Simulation summary

Task: estimate the r2SCAN+rVV10 result for a C atom (in C2F3O2; bonded to 2 O and C) of the adsorbed product of the step OH* + CF3COOH → O2CCF3* + H2O on hydroxylated bixbyite Y2O3(111), with 3.1 bridging OH per nm² (coverage 0.52 per nm²) (remark: the product may have lower forms).
Answer: C-O bond length (min) 1.24 Å, largest bonded C–O distance 1.26 Å, bond distance R(C–C) 1.56 Å and perpendicular height above the outermost heavy atom of the adsorbate-free substrate 0.8 Å